[r²SCAN] orthorhombic ordered SnZr₀.₅Ti₀.₅O₃ (Pmm2, #25): calculated smallest valence-to-conduction band gap at the same k-point = 1.948 eV
[r²SCAN] SnMgO₂ (tin magnesium oxide), sheet, +2% biaxial strain in its plane: calculated smallest valence-to-conduction band gap at the same k-point = 2.753 eV
[HSE06@PBE] Si2CO6 (C2): calculated smallest valence-to-conduction band gap at the same k-point = 8.234 eV
[HSE06@PBE] anti-K2NiF4-type Ca₄Sb₂O: calculated smallest valence-to-conduction band gap at the same k-point = 1.973 eV